Calculated properties

PET-MAD-S 1.6 (machine-learned potential) gives monoclinic ordered NbAs₀.₅P₀.₅ (Cm) a ΔE_f of -0.95 eV/atom. DFT (r2SCAN) predicts that hexagonal BiMnSbSc₃Zr₃ (P6̄) has a ΔE_f of -0.50 eV/atom. optB88-vdW predicts that monoclinic ordered HfTe₀.₅Se₀.₅ (Pc) (remark: doubtful: it includes the strain energy of another functional's geometry) has a ΔE_f of -0.79 eV/atom. hybrid DFT (HSE06) gives orthorhombic Cu₄InPb₅Ti₆ (Amm2) a ΔE_f of 0.03 eV/atom. DFT-LDA predicts that rhombohedral BaHfP₂ (R3̄m) (remark: doubtful: it includes the strain energy of another functional's geometry) has a ΔE_f of -1.16 eV/atom. DFT (PBEsol) predicts that monoclinic Ag₂CuSn (Pm) has a ΔE_f of 0.01 eV/atom. vdW-DF2 gives K2LiGaAs2 (Cmce) (remark: doubtful: it includes the strain energy of another functional's geometry) a ΔE_f of -0.62 eV/atom. DFT (PBEsol) predicts that Ti2GeN (R-3m) has a ΔE_f of -1.28 eV/atom.